{"compound": "C15 ScNi₂(111)/cubic CaO(100) junction, coincidence cell 2", "method": "r2SCAN+rVV10", "shortest distance across [Å]": 2.10, "interface dipole [eV]": 2.58}
{"compound": "cubic Na₂S(110)/orthorhombic Ba₂ZnAs₂(010) junction", "method": "r2SCAN+rVV10", "work of separation [J/m²]": 0.448, "shortest distance across [Å]": 3.06, "interface dipole [eV]": -0.0405}
{"compound": "cubic GaP(110) on top of tetragonal Ga₂AsP(100) [zincblende (110)]", "method": "r2SCAN+rVV10 with HSE06 band edges", "valence offset (film less substrate) [eV]": -0.371, "conduction offset (film less substrate) [eV]": 0.0815}
{"compound": "cubic NaF(100) on top of cubic HfO₂(111)", "method": "r2SCAN+rVV10 with HSE06 band edges", "valence offset (film less substrate) [eV]": -2.39, "conduction offset (film less substrate) [eV]": 1.02}
{"compound": "orthorhombic Mg₂SiO₄(010)/SiO₂(001) [P4₁2₁2] junction", "method": "r2SCAN+rVV10", "shortest distance across [Å]": 1.62}
{"compound": "fcc Pt(111)/hexagonal Cd(0001) junction", "method": "r2SCAN+rVV10", "work of separation [J/m²]": 2.85, "shortest distance across [Å]": 2.64, "contact potential [eV]": 1.97}
{"compound": "cubic RbCl(100) on top of monoclinic Ag₂SiS₃(001)", "method": "r2SCAN+rVV10 with HSE06 band edges", "valence offset (film less substrate) [eV]": -1.65, "conduction offset (film less substrate) [eV]": 2.14}
{"compound": "Ir(001) on La2O3(0001) (A-type sesquioxide structure)", "method": "r2SCAN+rVV10 with HSE06 band edges", "electron barrier [eV]": 2.72}
{"compound": "P42/mnm MgF2(100) on P2/c MgWO4(010)", "method": "r2SCAN+rVV10", "work of separation [J/m²]": 0.550, "shortest distance across [Å]": 1.97, "interface dipole [eV]": 1.48}
{"compound": "P63mc GaN(11-20) on 4H SiC(11-20), fit 2", "method": "r2SCAN+rVV10", "work of separation [J/m²]": 4.73, "shortest distance across [Å]": 1.79, "interface dipole [eV]": -1.05}
{"compound": "tetragonal Cu₂S(102) on top of InSe(0001) [P6̄m2]", "method": "r2SCAN+rVV10 with HSE06 band edges", "valence offset (film less substrate) [eV]": 0.715, "conduction offset (film less substrate) [eV]": 0.931}
{"compound": "SnSe(100) [Pnma]/cubic PbTe(111) junction", "method": "r2SCAN+rVV10", "work of separation [J/m²]": 0.387, "shortest distance across [Å]": 3.41, "interface dipole [eV]": -0.201}
{"compound": "4H SiC(0001)A on P-3m1 SrMg2N2(0001)", "method": "r2SCAN+rVV10", "shortest distance across [Å]": 1.81}
{"compound": "Al₀.₈P₀.₂O₁.₇ on GaN", "method": "r2SCAN", "remark": "a learned potential made the glass", "insulator density [g/cm³]": 2.44, "insulator's optical permittivity": 2.30}
{"compound": "hexagonal Ru(0001)/oP₁₀-CrB₄(001) junction", "method": "r2SCAN+rVV10", "work of separation [J/m²]": 5.49, "shortest distance across [Å]": 2.18, "contact potential [eV]": 0.272}
{"compound": "cubic BaF₂(111)/cubic Si(111) junction, coincidence cell 3", "method": "r2SCAN+rVV10", "shortest distance across [Å]": 1.72}
{"compound": "Sr₇In₃O₂", "space_group": "Cmmm, No. 65", "method": "r2SCAN", "density [g/cm³]": 4.80, "energy above competing phases [meV/atom]": 6, "cohesive energy [eV/atom]": 3.43, "states at Fermi level [per eV per atom]": 0.32}
{"compound": "Be₅Zn₇AsP₇", "space_group": "P4̄m2, No. 115", "method": "r2SCAN", "volume [Å³ per atom]": 16}
{"compound": "cubic Ar(110) on top of monoclinic Al₂Ge₂O₇(110), coincidence cell 2", "method": "r2SCAN+rVV10 with HSE06 band edges", "valence offset (film less substrate) [eV]": -2.27, "conduction offset (film less substrate) [eV]": 2.48}
{"compound": "Fm-3m TaN(100) on Fm-3m HfN(100)", "method": "r2SCAN+rVV10", "work of separation [J/m²]": 3.96, "shortest distance across [Å]": 2.15, "contact potential [eV]": 0.938}
{"compound": "PtW/ZrO₂ interface", "method": "r2SCAN", "remark": "a learned potential made the glass", "work function of the parted electrode [eV]": 4.69, "unrelaxed work of separation [J/m²]": 2.42}
{"compound": "Hg0.25Cd0.75Te/MgSe0.75Te0.25 on Zn0.5625Cd0.4375Te(001)", "method": "HSE06+SOC", "electron barrier from the first layer into the second [eV]": 0.853, "hole barrier from the first layer into the second [eV]": 1.16, "calculated first layer's gap [eV]": 0.750, "calculated second layer's gap [eV]": 2.76}
{"compound": "fluorite-type NiSi₂(111)/hexagonal BeO(112̄0) junction", "method": "r2SCAN+rVV10", "remark": "this method failed a lab check: work of separation", "work of separation [J/m²]": 0.442}
{"compound": "ordered Ga₀.₈₇₅Al₀.₁₂₅Sb", "space_group": "F4̄3m, No. 216", "method": "r2SCAN+rVV10", "shear modulus [GPa]": 34, "Young's modulus [GPa]": 86}
{"compound": "cubic Ir(100)/tetragonal Sr₃Ti₂O₇(001) stack", "method": "r2SCAN+rVV10 with HSE06 band edges", "remark": "this method failed a lab check: a barrier's change between two metals on one substrate", "electron barrier [eV]": 0.462, "hole barrier [eV]": 2.99}
{"compound": "Hf₀.₈La₀.₂O₁.₉ on GaN", "method": "r2SCAN with hybrid band edges", "remark": "a learned potential made the glass; this method failed a lab check: barrier for electrons", "electron barrier [eV]": 1.92}
{"compound": "Pm-3m HoRh(110) on P63mc AlN(11-20), fit 2", "method": "r2SCAN+rVV10", "shortest distance across [Å]": 2.25, "interface dipole [eV]": 0.134}
{"compound": "Fm-3m LiCl(100) on F-43m BeSe(110), fit 2", "method": "r2SCAN+rVV10", "work of separation [J/m²]": 0.346, "shortest distance across [Å]": 2.13, "interface dipole [eV]": -1.19}
{"compound": "fcc Pt(100)/cubic CaSe(100) stack", "method": "r2SCAN+rVV10 with HSE06 band edges", "remark": "this method failed a lab check: a barrier's change between two metals on one substrate", "electron barrier [eV]": 1.46, "hole barrier [eV]": 1.39}
{"compound": "Im-3m Mo(100) on P42/nmc HfO2(001)", "method": "r2SCAN+rVV10 with HSE06 band edges", "remark": "this method failed a lab check: a barrier's change between two metals on one substrate", "electron barrier [eV]": 1.77, "hole barrier [eV]": 4.53}
{"compound": "cubic GaP(110)/orthorhombic AlGaN₂(100) [wurtzite (11-20)] junction", "method": "r2SCAN+rVV10", "work of separation [J/m²]": 1.40, "shortest distance across [Å]": 1.79, "interface dipole [eV]": 0.327}
{"compound": "Hf₂NiRu", "space_group": "Fm3̄m, No. 225", "method": "r2SCAN", "bulk modulus [GPa]": 178}